First-principles data

With DFT (r2SCAN), we obtain for Mg2Sn(CN2)N2 (space group P-3m1) a theoretical density of 4.48 g cm⁻³, a ΔE vs. competing phases of 38 meV/atom and a cohesive energy of 4.77 eV atom⁻¹.
With r²SCAN+rVV10, we obtain for Sr4Sb2Te (space group I-42d) a formation enthalpy of -1.51 eV atom⁻¹.
With r²SCAN+U, we obtain for SnW2O8 (space group C2/c) a formation enthalpy of -2.09 eV atom⁻¹.
Calculations on In3SbTe3 (space group Cm) with hybrid DFT (HSE06) yield a calculated Eg^dir of 0.76 eV.